At the HSE06 level, orthorhombic ScRhPdCu in Pmmm, #47 shows a density of states within about 0.2 eV of the Fermi level of 0.336 states/eV per atom and a mean Fermi velocity of 6.500 10⁵ m/s.

At the HSEsol+SOC level, orthorhombic RhIr₃ in Cmmm, #65 shows a density of states within about 0.2 eV of the Fermi level of 0.765 states/eV per atom and a mean Fermi velocity of 7.016 10⁵ m/s.

At the WC level, rhombohedral W₂VMoC₄ in R3m, #160 shows a density of states within about 0.2 eV of the Fermi level of 0.561 states/eV per atom.

At the LDA level, orthorhombic HfTaWMo in Pmmm, #47 shows a density of states within about 0.2 eV of the Fermi level of 1.220 states/eV per atom and a mean Fermi velocity of 5.088 10⁵ m/s.

According to WC, tetragonal Ta₇Pt in I4/mmm, #139 (uniaxial strain ε = -1.5% along [100]) has a density of states within about 0.2 eV of the Fermi level of 0.706 states/eV per atom.

According to HSE06, hexagonal Sc₂S in P6₃mc, #186 has a density of states within about 0.2 eV of the Fermi level of 0.704 states/eV per atom.

At the r2SCAN level, orthorhombic SrCaAuCu in Amm2, #38 shows a density of states within about 0.2 eV of the Fermi level of 0.540 states/eV per atom, a mean Fermi velocity of 4.970 10⁵ m/s, a Drude plasma energy (mean over directions) of 4.263 eV and a resistivity times mean free path, ρλ (mean over directions) of 16.46 10⁻¹⁶ Ω m².

At the rev-vdW-DF2 level, monoclinic Pt₂AgAu in P2/m, #10 ((001) plane strained biaxially by +2%) shows a density of states within about 0.2 eV of the Fermi level of 0.584 states/eV per atom, a mean Fermi velocity of 5.287 10⁵ m/s and a mean in-plane stress, positive in tension of 5.556 GPa.

According to LDA, cubic MgCuPdZn in F4̄3m, #216 has a density of states within about 0.2 eV of the Fermi level of 0.326 states/eV per atom and a mean Fermi velocity of 10.59 10⁵ m/s.

At the PBEsol level, rhombohedral Nb₂Mn₃Ge in R3̄m, #166 shows a density of states within about 0.2 eV of the Fermi level of 1.016 states/eV per atom, a spin polarisation near the Fermi level of 55.68 %, a shear modulus (Hill average) of 100.7 GPa, a Young's modulus (Hill average) of 263.8 GPa, an elastic constant C11 of 361.7 GPa and an elastic constant C12 of 181.5 GPa.

According to r²SCAN+D3(BJ)-ATM, Ba in Im-3m (-1.5% biaxial strain in the (001) plane) has a density of states within about 0.2 eV of the Fermi level of 1.233 states/eV per atom, a mean Fermi velocity of 4.051 10⁵ m/s, a Drude plasma energy (mean over directions) of 3.052 eV, a Drude plasma energy (in the basal plane) of 3.027 eV, a Drude plasma energy (along c) of 3.100 eV and a resistivity times mean free path, ρλ (mean over directions) of 23.65 10⁻¹⁶ Ω m².

At the HISS+SOC level, hexagonal Hf₄ZnAlO₂ in P6̄m2, #187 shows a density of states within about 0.2 eV of the Fermi level of 0.525 states/eV per atom.

At the LAK level, cubic MnNi₃S₄ in P4̄3m, #215 ((110) plane strained biaxially by -2.25%) shows a density of states within about 0.2 eV of the Fermi level of 0.574 states/eV per atom.

At the PBEsol level, orthorhombic CoNiB₂ in Amm2, #38 shows a density of states within about 0.2 eV of the Fermi level of 0.512 states/eV per atom, a mean Fermi velocity of 3.295 10⁵ m/s, a shear modulus (Hill average) of 139.2 GPa, a Young's modulus (Hill average) of 362.3 GPa, a Drude plasma energy (mean over directions) of 4.888 eV and a resistivity times mean free path, ρλ (mean over directions) of 7.897 10⁻¹⁶ Ω m².

According to HSE06, trigonal Ga₃AlP₂Sb₂ in P3m1, #156 has a density of states within about 0.2 eV of the Fermi level of 0.016 states/eV per atom.

According to HSEsol, Ca2ZnNi2 in Immm has a density of states within about 0.2 eV of the Fermi level of 0.377 states/eV per atom.

According to r2SCAN, monoclinic AgIn₂NiBiSb in C2, #5 (under 4 GPa pressure) has a density of states within about 0.2 eV of the Fermi level of 0.438 states/eV per atom.

According to HSE06, trigonal CaInAlGe₂ in P3m1, #156 (at the lattice parameters of SrInAlGe₂) has a density of states within about 0.2 eV of the Fermi level of 0.055 states/eV per atom.

At the r2SCAN level, SrAu3Ga2 in P6/mmm shows a density of states within about 0.2 eV of the Fermi level of 0.425 states/eV per atom, a Drude plasma energy (mean over directions) of 5.817 eV, a Drude plasma energy (in the basal plane) of 4.627 eV, a Drude plasma energy (along c) of 7.660 eV, a resistivity times mean free path, ρλ (mean over directions) of 13.14 10⁻¹⁶ Ω m² and a resistivity times mean free path, ρλ (in the basal plane) of 16.34 10⁻¹⁶ Ω m².

At the vdW-DF-cx level, IrSnSe4 in C2/m (+1.6% biaxial strain in the (100) plane, other dimensions held) shows a density of states within about 0.2 eV of the Fermi level of 0.657 states/eV per atom, an energy relative to the unstrained cell of 5.696 meV/atom and a mean in-plane stress, positive in tension of 2.324 GPa.

At the SCAN level, tetragonal ordered Mg₀.₅Cd₀.₅Se in P4/mmm, #123 shows a density of states within about 0.2 eV of the Fermi level of 0.095 states/eV per atom.

At the AM05 level, orthorhombic HfZr₂O in Cmmm, #65 shows a density of states within about 0.2 eV of the Fermi level of 0.419 states/eV per atom and a mean Fermi velocity of 4.362 10⁵ m/s.

According to r2SCAN, orthorhombic MoNi in Pmma, #51 has a density of states within about 0.2 eV of the Fermi level of 0.843 states/eV per atom.

At the HSEsol level, orthorhombic In₄NAs₃ in Amm2, #38 ((001) plane strained biaxially by -2.25%) shows a density of states within about 0.2 eV of the Fermi level of 0.071 states/eV per atom, an energy relative to the unstrained cell of 6.331 meV/atom and a mean in-plane stress, positive in tension of -1.969 GPa.

At the HSE12 level, hexagonal Sn₂S in P6₃/mmc, #194 shows a density of states within about 0.2 eV of the Fermi level of 0.264 states/eV per atom.

According to HSE06, rhombohedral SrMg₂Pt in R3m, #160 has a density of states within about 0.2 eV of the Fermi level of 0.464 states/eV per atom and a mean Fermi velocity of 6.890 10⁵ m/s.

At the HISS+SOC level, cubic ordered Ba₀.₅Ca₀.₅ in Fd3̄m, #227 (at the lattice parameters of BaSr) shows a density of states within about 0.2 eV of the Fermi level of 1.321 states/eV per atom.

At the PBEsol level, tetragonal NbPtAl₂ in P4/mmm, #123 shows a density of states within about 0.2 eV of the Fermi level of 0.467 states/eV per atom, a mean Fermi velocity of 4.324 10⁵ m/s, a shear modulus (Hill average) of 54.08 GPa, a Young's modulus (Hill average) of 147.2 GPa, an elastic constant C11 of 286.1 GPa and an elastic constant C12 of 75.20 GPa.

At the WC level, Heusler TiCo₂Ga ((001) biaxial strain, ε∥ = +4.5%, ε⊥ = 0) shows a density of states within about 0.2 eV of the Fermi level of 0.475 states/eV per atom, a mean Fermi velocity of 2.781 10⁵ m/s, a spin polarisation near the Fermi level of 78.25 % and a largest spin moment on one atom of 0.629 μB.

According to mBEEF, cubic NbCoNiAl in F4̄3m, #216 (under 4.5 GPa pressure) has a density of states within about 0.2 eV of the Fermi level of 0.634 states/eV per atom, a mean Fermi velocity of 3.111 10⁵ m/s, a spin polarisation near the Fermi level of -50.37 % and a largest spin moment on one atom of 1.429 μB.

At the PBEsol level, NbW4 in I4/mmm shows a density of states within about 0.2 eV of the Fermi level of 0.344 states/eV per atom, a shear modulus (Hill average) of 136.8 GPa, a Young's modulus (Hill average) of 354.9 GPa, an elastic constant C11 of 505.7 GPa, an elastic constant C12 of 187.7 GPa and an elastic constant C13 of 186.5 GPa.

According to PBEsol, tetragonal ScZrP in P4/nmm, #129 (at the lattice parameters of ScTiP) has a density of states within about 0.2 eV of the Fermi level of 0.722 states/eV per atom, a Drude plasma energy (mean over directions) of 3.660 eV, a Drude plasma energy (in the basal plane) of 3.890 eV, a Drude plasma energy (along c) of 3.152 eV, a resistivity times mean free path, ρλ (mean over directions) of 13.68 10⁻¹⁶ Ω m² and a resistivity times mean free path, ρλ (in the basal plane) of 12.24 10⁻¹⁶ Ω m².